GGA-PBE predicts that In7P5As2 in No. 160 has a volume per atom of 27.3 A^3/atom.
SevenNet-0 (machine-learned potential) predicts that InGa4P5 in No. 44 (+3% axial strain in the [100] direction) has an elastic strain energy of 4.742 meV atom⁻¹ and a longitudinal stress in uniaxial tension (+) or compression (−) of 2.357 GPa.
HSE06@PBE predicts that In2Ga3Al3N8 in No. 6 (under biaxial strain of -3% in the (001) plane, other dimensions fixed) has a computed min. direct gap of 2.250 eV.
r²SCAN predicts that NbW2Ge3Si3 in I4mm has a volume per atom of 14.6 A^3/atom.
GGA-PBEsol gives RuCo5 in No. 12 (under biaxial strain of -3% in the (100) plane, other dimensions fixed) a mean nearest-neighbor separation of 2.403 Å, a minimum first-shell distance around Co of 2.393 Å and a longest Co bond length in the first coordination shell of 2.501 Å.
rigid-ion Morse (force field) predicts that BaCaTi2O6 in No. 44 (remark: doubtful) has a B_0 of 168 GPa.
CHGNet 0.3.0 (machine-learned potential) predicts that barium yttrium tantalate in No. 123 (+2% axial strain in the [110] direction) has an elastic strain energy of 3.642 meV atom⁻¹ and a longitudinal stress in uniaxial tension (+) or compression (−) of 3.527 GPa.
WC predicts that GaAlPAs in No. 25 (-2.4% axial strain in the [010] direction) has a computed min. direct gap of 1.101 eV.